Simulation summary

Calculations on splitting of chemisorbed SiHI3 into adsorbed SiHI2 and an iodine adatom on Si-terminated C54-type TiSi2(111) with harmonic transition-state theory on RPBE//rev-vdW-DF2 yield a lg(k_rev/s⁻¹) at 300 °C, site-normalised, unit coverages of 0.8 and a common logarithm of the reaction probability per molecule striking the surface from the gas at 300 °C of -11.4.
Calculations on the reaction SiClI3* → SiClI2* + I* on Co/Si-terminated CoSi(100) with harmonic transition-state theory on rev-vdW-DF2 (remark: this method missed its lab check on barriers) yield a lg(k_rev/s⁻¹) at 300 °C, site-normalised, unit coverages of 6.6 and a common logarithm of the reaction probability per molecule striking the surface from the gas at 300 °C of 0.0.
Calculations on dissociation of H from adsorbed SiH3OC(CH3)(CHC(CH3)(O)), leaving SiH2OC(CH3)(CHC(CH3)(O))* with H* also adsorbed, at Ru(0001) with harmonic transition-state theory on RPBE//rev-vdW-DF2 (remark: it probably has a faster way to split; no saddle, as the path falls straight to the products; a reactant or product has no intact minimum) yield a lg(k_rev/s⁻¹) at 300 °C, site-normalised, unit coverages of 13.1.
With harmonic transition-state theory on RPBE//rev-vdW-DF2, we obtain for the reaction Al(C2H5)2(Cp)* → Al(C2H5)2* + (Cp)* on Al/Sc-terminated Al3Sc(111) a lg(k_rev/s⁻¹) at 300 °C, site-normalised, unit coverages of -0.6 and a common logarithm of the reaction probability per molecule striking the surface from the gas at 300 °C of -10.0.
With harmonic transition-state theory on rev-vdW-DF2, we obtain for MoO2(CH3)I* + H* → MoO2I* + CH4* on Mo(110) (remark: this method missed its lab check on barriers; a bond is so stretched that an adsorbate may be little more than its pieces; the saddle is only one stage's, and another may be higher; DFT didn't follow the whole path) a lg(k_rev/s⁻¹) at 300 °C, site-normalised, unit coverages of 6.8.
With harmonic transition-state theory on rev-vdW-DF2, we obtain for SiH2F* → SiHF* + H* on the Si-terminated tetragonal WSi2(112) surface (remark: this method missed its lab check on barriers; the surface itself rearranges) a lg(k_rev/s⁻¹) at 300 °C, site-normalised, unit coverages of 5.0.
With harmonic transition-state theory on optB88-vdW//rev-vdW-DF2, we obtain for the reaction Ta(CH3)3Cl2* + AlCl3* → Ta(CH3)3Cl* + AlCl4* on the Al-terminated Al3Ta(110) surface (remark: the same calculation in rev-vdW-DF2 missed its lab check on barriers; the barrier may be too low, as DFT didn't follow the whole path) a lg(k_rev/s⁻¹) at 300 °C, site-normalised, unit coverages of -2.3.
Calculations on splitting of CH3N(C)CH2CHNC* into CH3N(C)CH2CH* + CN* on the mixed aluminum/cobalt-terminated CoAl(110) surface with harmonic transition-state theory on r2SCAN+rVV10//rev-vdW-DF2 (remark: the same calculation in rev-vdW-DF2 missed its lab check on barriers; the energy of spin polarization is rev-vdW-DF2's; the program warned about an electronic state; the slab's lower magnetic state isn't used) yield a lg(k_rev/s⁻¹) at 300 °C, site-normalised, unit coverages of 0.4.
Calculations on the H-elimination step SiHOCH(CH2N(CH3)2)(CH3)(ad) → SiOCH(CH2N(CH3)2)(CH3)(ad) + H(ad) on the Ni/Si termination of NiSi(111) with harmonic transition-state theory on RPBE//rev-vdW-DF2 (remark: the saddle has no imaginary mode on a rigid slab) yield a lg(k_rev/s⁻¹) at 300 °C, site-normalised, unit coverages of 1.6.
Calculations on Al(CH3)Br2* → AlBr2* + CH3* on W(110) with harmonic transition-state theory on RPBE//rev-vdW-DF2 (remark: a bond is so stretched that an adsorbate may be little more than its pieces; only an estimate, as no saddle converged; a reactant or product has no intact minimum) yield a lg(k_rev/s⁻¹) at 300 °C, site-normalised, unit coverages of -4.2.
With harmonic transition-state theory on RPBE//rev-vdW-DF2, we obtain for SiCl(CH3)3* → Si(CH3)3* + Cl* on Ir(111) a lg(k_rev/s⁻¹) at 300 °C, site-normalised, unit coverages of 1.5 and a common logarithm of the reaction probability per molecule striking the surface from the gas at 300 °C of -17.0.
With harmonic transition-state theory on RPBE//rev-vdW-DF2, we obtain for the reaction of adsorbed Al(CH3)3 with adsorbed TiCl4 to give adsorbed Al(CH3)3Cl and adsorbed TiCl3 on Al-terminated γ-TiAl(110) (remark: may include the slab's own magnetism; only an estimate, as no saddle converged; further bonds break past the saddle) a lg(k_rev/s⁻¹) at 300 °C, site-normalised, unit coverages of -2.6.